Simulation summary

r2SCAN on r2SCAN+rVV10 geometries gives a free-standing (001) film of 6 cation layers cut from antipolar orthorhombic (Pbca) ZrO2 (indexed on a 10.1 × 5.3 × 5.1 Å cell, at +1.5% biaxial strain, bare) (remark: not checked against measurements; it may have no barrier to the lower form; only metastable) a surface energy (mean of both faces, relative to the equally strained crystal) of 1.70 J/m2, an energy relative to the bulk monoclinic (P21/c) phase without strain of 539.2 meV per cation and a magnitude of the difference between its faces' vacuum levels of 0.00 eV.
r2SCAN+rVV10 gives the band of the skeletal bend at C bonded to O and Ru (mixed with the skeletal bend at Ru bonded to seven C and O; antisymmetric Ru-C stretch of C bonded to O and Ru; the 2nd highest in wavenumber of 3 such; one mode per cell) at the reacting site after the step O-H* + RuCpEt(CO)2 → O-Ru(C5H5)(CO)2* + C2H6 on OH-terminated α-cristobalite SiO2(101) with 4.9 single Si-OH groups per nm² (1.6 nm² cell) (remark: such values missed their lab check in r2SCAN+rVV10; the product may have lower forms) a harmonic wavenumber of 532 cm-1 and a harmonic wavenumber with D in place of H of 531 cm-1.
r2SCAN with semicore states predicts that a Ga atom (bonded to 4 O at 1.80 to 1.87 Å) in amorphous In-Ga-Zn oxide (In:Ga:Zn = 1:3:2) (defect-free, quenched sample 8) (remark: such values missed their lab check; a learned potential made the glass) has a quadrupole coupling C_Q of ⁷¹Ga of -16.5 MHz.
rev-vdW-DF2//r2SCAN+rVV10 gives the reaction O-H* + SiH2(NEt2)2 → O-SiH2(NEt2)* + HNEt2 (first ligand exchange) on α-Al2O3(0001), chlorinated, 5.1 terminal Cl plus 5.1 bridging OH per nm² (1.37 nm² cell) (remark: r2SCAN+rVV10 missed its lab check on barriers) an activation barrier (largest rise from a minimum to a saddle) of 2.23 eV, a transition-state energy (relative to the separated reactants) of 0.48 eV and a reverse barrier (largest rise from a minimum to a saddle) of 2.35 eV.
r2SCAN+rVV10//rev-vdW-DF2 gives SiHCl3(a) → SiHCl2(a) + Cl(a) on Si-terminated t-WSi2(112) predosed to a coverage of 12.9 O atoms/nm² (1.24 nm² cell) (remark: the same calculation in rev-vdW-DF2 missed its lab check on clean surfaces' barriers; the surface itself rearranges; may include a further rebuilding of the surface; the barrier may be too low, as DFT didn't follow the whole path; it binds differently on the clean surface) an energy of the transition state less that on the clean surface, both relative to the gas of 0.69 eV.
ωB97M-V//ωB97X-D3(BJ) predicts that the homogeneous gas-phase protolytic reaction between GeH4 and CH3CH2OH producing GeH3OCH2CH3 and H2 (remark: this method missed its lab check on activation energies) has an activation enthalpy at 298 K (from separated reactants, singlet path) of 174.4 kJ/mol.
RPBE predicts that P substituting for Ni at the Σ3 (111)[1-10] symmetric tilt grain boundary in fluorite NiSi2 (one solute atom per 0.88 nm²) (remark: not checked against measurements; the solute relaxes over 1 Å off that site) has a segregation energy from a substitutional site in bulk NiSi2 (negative if bound) (most stable site) of -1.60 eV.
rev-vdW-DF2 predicts that the band of the C-H stretch of CH3 bonded to Al and Mo (the lower in wavenumber of 2 such; one mode per cell) at the reacting site after the step AlMe3 → AlMe2* + Me* on clean Mo(110) (1.1 nm² cell) (remark: the product may have lower forms) has a mean length of the stretching bonds of 1.129 Å.
transition-state theory on PBEsol with r2SCAN+rVV10's prefactor predicts that a single Mg adatom at a close-packed step of Ag(100) (remark: the same calculation in r2SCAN+rVV10 missed its lab check on barriers) has a rate per path of hopping on the terrace (25 °C) of 1.1e+06 s⁻¹, a rate per path of hopping on the terrace (100 °C) of 2.4e+07 s⁻¹, a rate per path of hopping on the terrace (250 °C) of 7.9e+08 s⁻¹ and a rate per path of hopping on the terrace (400 °C) of 5.5e+09 s⁻¹.
harmonic transition-state theory on RPBE//rev-vdW-DF2 gives the reaction CH2NH2* → CH2* + NH2* on Al-terminated NiAl(100) a log10 of the forward rate constant in s⁻¹ (200 °C) of 1.6, a log10 of the forward rate constant in s⁻¹ (300 °C) of 3.8, a log10 of the forward rate constant in s⁻¹ (400 °C) of 5.4 and a log10 of the backward rate constant in s⁻¹ (300 °C, per site at unit coverages) of -7.4.
rev-vdW-DF2 predicts that the band of the bend of OH bonded to Ga and In (the lower in wavenumber of 2 such; one mode per cell) at the reacting site after the step O-H* + SiH3(NiPr2) → O-SiH3* + HNiPr2 on InGaZnO4 (amorphous, surface OH: 6.9 nm⁻²) (1.2 nm² cell) (remark: such values missed their lab check in r2SCAN+rVV10; one small patch, and a learned potential made the glass; the product may have lower forms; less sure, as it couples to atoms that were held) has a harmonic wavenumber of 399 cm-1.
HSE06 on r2SCAN geometries predicts that a Ga atom (neighbours O at 1.80, 1.83, 1.88 and 1.96 Å; nearest metal Ga at 3.09 Å; 3.34 Å from the defect) at an O vacancy (charge +2; the missing O was bonded to 3 Ga; nearest metals Ga at 2.4 Å, Ga at 2.8 Å, Ga at 2.9 Å, Ga at 3.2 Å and Ga at 3.3 Å) in amorphous multicomponent oxide with In, Ga and Zn cations in a mole ratio of 1:4:1 (remark: such values missed their lab check; a learned potential made the glass; includes a lasting rearrangement of the glass) has a quadrupole coupling C_Q of ⁷¹Ga of 29.2 MHz and a field-gradient asymmetry η of 0.08.
G0W0@ωB97X-D3(BJ)//ωB97X-D3(BJ) predicts that gaseous HfMe4 (name: tetramethylhafnium) (remark: not checked against measurements) has a binding energy of occupied level 1 (counted from the highest, with levels of like energy grouped) of 9.6 eV, a binding energy of occupied level 2 (counted from the highest, with levels of like energy grouped) of 10.9 eV, a binding energy of occupied level 3 (counted from the highest, with levels of like energy grouped) of 13.4 eV, a binding energy of occupied level 4 (counted from the highest, with levels of like energy grouped) of 13.8 eV and a binding energy of occupied level 5 (counted from the highest, with levels of like energy grouped) of 21.4 eV.
r2SCAN predicts that Sb-for-Ta substitution in amorphous Ru37Ta37N26 (mean over sites) (remark: not checked against measurements; a learned potential made the glass; some hops differ from the host atom's; some hops end in hardly any well; only 2 sites gave a value; sites were chosen for an easy hop of the host's atom) has an activation energy of the vacancy hop relative to Ta's own (barrier difference less binding) of -1.10 eV.
CCSD(T)//ωB97X-D3(BJ) gives the gas-phase ion-pair formation e⁻ + GaMe3(SMe2) → GaMe3⁻ + Me2S⁺ + e⁻ (remark: not checked against measurements) a thermochemical threshold energy at 0 K of 9.34 eV.
DD-PBE0 predicts that one Cl atom replacing one O atom in amorphous In-Ga oxide (In:Ga atomic ratio 1:5) (at an O site originally bonded to Ga at 1.85 Å, Ga at 1.90 Å, Ga at 1.91 Å) (remark: a learned potential made the glass; not checked against measurements; one site in one model; includes a lasting rearrangement of the glass) has a reaction energy of filling the O vacancy (negative if favourable) (from ½Cl2, charge 0 when empty and +1 when filled, Fermi level at the conduction band minimum) of -0.53 eV and a reaction energy of filling the O vacancy (negative if favourable) (from ½Cl2, charge +2 when empty and +1 when filled, Fermi level at the conduction band minimum) of -2.07 eV.